We ran DFT (r2SCAN) on N8O6P6Yb3 (space group P-3) (at 600 kelvin) and found that its lattice thermal conductivity κL of an individual 100 nm crystallite along the a axis is 1.6 W/(m K), its κL along b in a single 100 nm grain is 1.6 W/(m K) and its lattice thermal conductivity κL of an individual 100 nm crystallite along the c axis is 0.59 W/(m K). When the cesium lithium gallium oxide Cs2Li3GaO4 (space group Ibam) (at 300 kelvin) is calculated with DFT (r2SCAN), the lattice thermal conductivity κL of an individual 100 nm crystallite along the a axis is 4.2 W/(m K), the κL along b in a single 100 nm grain is 3.6 W/(m K) and the lattice thermal conductivity κL of an individual 100 nm crystallite along the c axis is 0.76 W/(m K). We ran DFT (r2SCAN) on Ag2La2O2SeTe (space group P4mm) (at 300 kelvin) and found that its lattice thermal conductivity κL of an individual 100 nm crystallite along the a axis is 1.7 W/(m K), its κL along b in a single 100 nm grain is 1.7 W/(m K) and its lattice thermal conductivity κL of an individual 100 nm crystallite along the c axis is 0.41 W/(m K). When P5Sb (space group Cm) (at 600 kelvin) is calculated with r2SCAN+rVV10, the lattice thermal conductivity κL of an individual 100 nm crystallite along the a axis is 0.98 W/(m K), the κL along b in a single 100 nm grain is 6.4 W/(m K) and the lattice thermal conductivity κL of an individual 100 nm crystallite along the c axis is 0.46 W/(m K). When CsSm2Ag3Te5 (space group Cmcm) (at 300 K) is calculated with r2SCAN+rVV10, the lattice thermal conductivity κL of an individual 100 nm crystallite along the a axis is 0.77 W/(m K), the κL along b in a single 100 nm grain is 0.43 W/(m K) and the lattice thermal conductivity κL of an individual 100 nm crystallite along the c axis is 0.57 W/(m K). We ran r2SCAN+U on the barium manganese titanium oxide Ba2MnTiO6 (space group R-3m) (at 600 kelvin) and found that its lattice thermal conductivity κL of an individual 100 nm crystallite along the a axis is 2.4 W/(m K), its κL along b in a single 100 nm grain is 2.4 W/(m K) and its lattice thermal conductivity κL of an individual 100 nm crystallite along the c axis is 2.8 W/(m K). When AsCaP (space group Pm) (at 300 kelvin) is calculated with DFT (r2SCAN), the lattice thermal conductivity κL of an individual 100 nm crystallite along the a axis is 1.8 W/(m K), the κL along b in a single 100 nm grain is 5.5 W/(m K) and the lattice thermal conductivity κL of an individual 100 nm crystallite along the c axis is 1.5 W/(m K). When the strontium platinum ruthenium oxide SrPtRuO6 (space group P312) (at 600 kelvin) is calculated with DFT (r2SCAN) (remark: metallic, and in good metals electrons carry most of the heat; the lattice part leaves out scattering by electrons, so may be too high), the lattice thermal conductivity κL of an individual 100 nm crystallite along the a axis is 2.9 W/(m K), the κL along b in a single 100 nm grain is 2.9 W/(m K) and the lattice thermal conductivity κL of an individual 100 nm crystallite along the c axis is 1.2 W/(m K). When FeMnO6Si2 (space group C2/c) (at 300 kelvin) is calculated with r2SCAN+U, the lattice thermal conductivity κL of an individual 100 nm crystallite along the a axis is 2.6 W/(m K), the κL along b in a single 100 nm grain is 2.3 W/(m K) and the lattice thermal conductivity κL of an individual 100 nm crystallite along the c axis is 5.6 W/(m K). When the gold rhodium oxide AuRhO2 (space group P63/mmc) (at 300 kelvin) is calculated with DFT (r2SCAN), the lattice thermal conductivity κL of an individual 100 nm crystallite along the a axis is 36 W/(m K), the κL along b in a single 100 nm grain is 36 W/(m K) and the lattice thermal conductivity κL of an individual 100 nm crystallite along the c axis is 20 W/(m K). We ran DFT (r2SCAN) on Cu2Ga2TeS3 (space group C2) (at 300 K) and found that its lattice thermal conductivity κL of an individual 100 nm crystallite along the a axis is 3.3 W/(m K), its κL along b in a single 100 nm grain is 3.0 W/(m K) and its lattice thermal conductivity κL of an individual 100 nm crystallite along the c axis is 3.2 W/(m K). When the indium telluride InTe (space group R-3m) (at 300 kelvin) is calculated with r2SCAN+rVV10, the lattice thermal conductivity κL of an individual 100 nm crystallite along the a axis is 3.5 W/(m K), the κL along b in a single 100 nm grain is 3.5 W/(m K) and the lattice thermal conductivity κL of an individual 100 nm crystallite along the c axis is 0.64 W/(m K). We ran DFT (r2SCAN) on apatite-type O24P6SSr10 (at 300 kelvin) and found that its lattice thermal conductivity κL of an individual 100 nm crystallite along the a axis is 0.83 W/(m K), its κL along b in a single 100 nm grain is 0.83 W/(m K) and its lattice thermal conductivity κL of an individual 100 nm crystallite along the c axis is 1.1 W/(m K). We ran r2SCAN+rVV10 on AlCuP2S6 (space group R3) (at 300 kelvin) and found that its lattice thermal conductivity κL of an individual 100 nm crystallite along the a axis is 3.9 W/(m K), its κL along b in a single 100 nm grain is 3.9 W/(m K) and its lattice thermal conductivity κL of an individual 100 nm crystallite along the c axis is 0.67 W/(m K). When AsCuO4Tl (space group C2/c) (at 600 kelvin) is calculated with DFT (r2SCAN), the lattice thermal conductivity κL of an individual 100 nm crystallite along the a axis is 0.65 W/(m K), the κL along b in a single 100 nm grain is 0.90 W/(m K) and the lattice thermal conductivity κL of an individual 100 nm crystallite along the c axis is 0.49 W/(m K). We ran r2SCAN+rVV10 on BaCa4Se5 (space group C2/m) (at 300 K) and found that its lattice thermal conductivity κL of an individual 100 nm crystallite along the a axis is 2.7 W/(m K), its κL along b in a single 100 nm grain is 3.6 W/(m K) and its lattice thermal conductivity κL of an individual 100 nm crystallite along the c axis is 2.5 W/(m K).